CsCl-type RhZn; RPBE (remark: not checked against measurements); electron-phonon mass enhancement parameter λ: 0.217; transport electron-phonon coupling constant λtr: 0.225; ω_log: 12.8 meV
reaction AlH2(acac)* → AlH(acac)* + H* on Ru(0001), acac: acetylacetonate; harmonic transition-state theory on RPBE//rev-vdW-DF2; log10 of the forward rate coefficient in s⁻¹ at 200 °C: 12.8; log10 of the forward rate coefficient in s⁻¹ at 300 °C: 12.9; log10 of the forward rate coefficient in s⁻¹ at 400 °C: 13.0; log10 of the reverse rate constant in s⁻¹ at 300 °C, per site at unit coverages: 12.8; reactive sticking coefficient at 300 °C (log10): 0.0